Formula & Space group & System & Method & Remark & Result \\
\hline
PuNi$_{3}$ & R-3m & - & v2-sregTM & - & D(E) averaged from about 0.4 eV below to about 0.4 eV above E$_{F}$ 1.663 states/eV per atom; spin polarization near the Fermi level 62.01 %; maximum site-projected spin moment 4.896 μ_B \\
Zr$_{4}$SnS$_{8}$ & R-3m & neutral Zr interstitial (Zr$_{\mathrm{i}}$), periodic cell with 26 atoms & LDA & - & D(E) averaged from about 0.4 eV below to about 0.4 eV above E$_{F}$ 0.478 states/eV per atom \\
Zr5In3 & Cmmm & Mg substituting for In (next to 4 In and 8 Zr), 16.7% Mg & mBEEF & - & D(E) averaged from about 0.4 eV below to about 0.4 eV above E$_{F}$ 0.896 states/eV per atom \\
ZrAgAl & P6$_{3}$/mmc & - & r2SCAN+SOC & - & D(E) averaged from about 0.4 eV below to about 0.4 eV above E$_{F}$ 0.718 states/eV per atom \\
IrAl3 & P63/mmc & - & LDA & - & D(E) averaged from about 0.4 eV below to about 0.4 eV above E$_{F}$ 0.226 states/eV per atom \\
Nb4Pt4S15Br & P3m1 & - & HISS & - & D(E) averaged from about 0.4 eV below to about 0.4 eV above E$_{F}$ 0.240 states/eV per atom \\
BaCaMn$_{2}$O$_{5}$ & P4/mmm & neutral Ca-on-Mn antisite defect (Ca$_{\mathrm{Mn}}$), periodic cell with 36 atoms & HSE06 & not the ground state & D(E) averaged from about 0.4 eV below to about 0.4 eV above E$_{F}$ 0.090 states/eV per atom; spin polarization near the Fermi level 100 %; total magnetization of the cell 27 μ_B; maximum site-projected spin moment 3.475 μ_B \\
TaGe$_{2}$ & P3$_{2}$12 & Ni substituting for Ge (Ni$_{\mathrm{Ge}}$), 1 out of 18 & AM05 & doubtful: the average over energy may be far from the value at the Fermi level itself, and can even change the other way & D(E) averaged from about 0.4 eV below to about 0.4 eV above E$_{F}$ 0.344 states/eV per atom \\
Pd$_{4}$AgAu$_{3}$Zn$_{2}$ & Amm2 & - & r2SCAN & - & D(E) averaged from about 0.4 eV below to about 0.4 eV above E$_{F}$ 0.255 states/eV per atom; Hill shear modulus 43.16 GPa; isotropic Young's modulus in the Voigt–Reuss–Hill (VRH) scheme 118.4 GPa; ΔE$_{mix}$ vs. I4/mmm Pd$_{2}$Au$_{2}$Zn and I4/mmm Pd$_{2}$Ag$_{2}$Zn -13.73 meV/atom; isotropic Poisson ratio (VRH) 0.371; v$_{L}$ (polycrystal) 3.960 km s⁻¹ \\
Sc$_{4}$GeTe$_{3}$ & Cmmm & As substituting for Ge (As$_{\mathrm{Ge}}$), 1 out of 4 & PBEsol & - & D(E) averaged from about 0.4 eV below to about 0.4 eV above E$_{F}$ 0.502 states/eV per atom \\
Sc$_{3}$Sb$_{2}$Te & P6$_{3}$/mmc & Cl substituting for Te (Cl$_{\mathrm{Te}}$), 1 out of 6 & r2SCAN+SOC & - & D(E) averaged from about 0.4 eV below to about 0.4 eV above E$_{F}$ 0.459 states/eV per atom \\
WRh$_{3}$ & P6$_{3}$/mmc & Si substituting for Rh (Si$_{\mathrm{Rh}}$), 1 out of 18 & r2SCAN+rVV10 & - & D(E) averaged from about 0.4 eV below to about 0.4 eV above E$_{F}$ 0.681 states/eV per atom \\
LaYAuSi$_{3}$ & Fmmm & neutral Y vacancy (V$_{\mathrm{Y}}$), periodic cell with 24 atoms & mTASK & - & D(E) averaged from about 0.4 eV below to about 0.4 eV above E$_{F}$ 0.311 states/eV per atom \\
Ta$_{2}$W$_{3}$Mo$_{2}$ & C2/m & - & MS-B86bl & - & D(E) averaged from about 0.4 eV below to about 0.4 eV above E$_{F}$ 0.478 states/eV per atom \\
CaScAu$_{4}$ & P4/mmm & Li substituting for Au (Li$_{\mathrm{Au}}$) (next to 5 Au, 4 Ca and 1 Sc), 1 out of 16 & PBEsol & - & D(E) averaged from about 0.4 eV below to about 0.4 eV above E$_{F}$ 0.465 states/eV per atom \\
Co2NiCuAl4 & Pmm2 & - & r2SCAN & - & D(E) averaged from about 0.4 eV below to about 0.4 eV above E$_{F}$ 0.382 states/eV per atom \\
MoSi2-type Au$_{2}$Al & - & Sn substituting for Al (Sn$_{\mathrm{Al}}$), 1 out of 16 & r2SCAN+SOC & - & D(E) averaged from about 0.4 eV below to about 0.4 eV above E$_{F}$ 0.232 states/eV per atom \\
LaIrPtGa$_{2}$ & Cmme & Ge substituting for Ga (Ge$_{\mathrm{Ga}}$) (5-fold site), 1 out of 12 & r2SCAN & - & D(E) averaged from about 0.4 eV below to about 0.4 eV above E$_{F}$ 0.496 states/eV per atom \\
PtAg3 & Pm-3m & Cu substituting for Ag, 1 in 24 & HSE06 & - & D(E) averaged from about 0.4 eV below to about 0.4 eV above E$_{F}$ 0.232 states/eV per atom \\
Y$_{4}$SnPTe$_{2}$ & P2/m & S substituting for Te (S$_{\mathrm{Te}}$) (site 1 of 2), 1 out of 8 & rMS-RPBEl & - & D(E) averaged from about 0.4 eV below to about 0.4 eV above E$_{F}$ 0.294 states/eV per atom \\
NbMoSi & P-62m & Mn substituting for Mo, 11.1% Mn & PBEsol & - & D(E) averaged from about 0.4 eV below to about 0.4 eV above E$_{F}$ 0.418 states/eV per atom \\
WC-type TaN & - & - & WC & - & D(E) averaged from about 0.4 eV below to about 0.4 eV above E$_{F}$ 0.062 states/eV per atom \\
Zr$_{9}$Mo$_{3}$PdRh$_{5}$ & P312 & far configuration & HSE03 & - & D(E) averaged from about 0.4 eV below to about 0.4 eV above E$_{F}$ 0.483 states/eV per atom \\
Ca$_{2}$IrPt$_{3}$Si$_{4}$ & C222 & Zr substituting for Ca (Zr$_{\mathrm{Ca}}$), 1 out of 6 & HSEsol & - & D(E) averaged from about 0.4 eV below to about 0.4 eV above E$_{F}$ 0.262 states/eV per atom \\
Ta$_{6}$W$_{5}$Al & C2/m & - & r2SCAN+SOC & - & D(E) averaged from about 0.4 eV below to about 0.4 eV above E$_{F}$ 0.665 states/eV per atom \\
Sc$_{2}$MnPd$_{9}$ & P4/mmm & - & PBEsol & - & D(E) averaged from about 0.4 eV below to about 0.4 eV above E$_{F}$ 0.765 states/eV per atom; spin polarization near the Fermi level 6.14 %; maximum site-projected spin moment 3.789 μ_B \\
Sn$_{2}$Si$_{6}$C$_{5}$Ge$_{3}$ & Pm & neutral Si vacancy (V$_{\mathrm{Si}}$) (site 3 of 6), periodic cell with 32 atoms & GFN1-xTB (tight binding) & - & D(E) averaged from about 0.4 eV below to about 0.4 eV above E$_{F}$ 0.171 states/eV per atom \\
PdWP$_{2}$ & P6$_{3}$/mmc & As substituting for P (As$_{\mathrm{P}}$), 1 out of 16 & SG4 & - & D(E) averaged from about 0.4 eV below to about 0.4 eV above E$_{F}$ 0.298 states/eV per atom \\
Zr$_{3}$TaN$_{4}$ & R-3m & neutral Zr-on-Ta antisite defect (Zr$_{\mathrm{Ta}}$), periodic cell with 32 atoms & PBEsol & - & D(E) averaged from about 0.4 eV below to about 0.4 eV above E$_{F}$ 0.332 states/eV per atom \\
RuPtO$_{4}$ & P2$_{1}$/c & - & optB88-vdW & - & D(E) averaged from about 0.4 eV below to about 0.4 eV above E$_{F}$ 0.488 states/eV per atom \\
Nb$_{6}$RuAu & Pm-3 & - & BEEF-vdW & - & D(E) averaged from about 0.4 eV below to about 0.4 eV above E$_{F}$ 0.855 states/eV per atom \\
TaW2MoP4 & P3m1 & S substituting for P (next to 3 Mo and 3 W), 1 in 16 & r2SCAN+D3(BJ)-ATM & - & D(E) averaged from about 0.4 eV below to about 0.4 eV above E$_{F}$ 0.393 states/eV per atom \\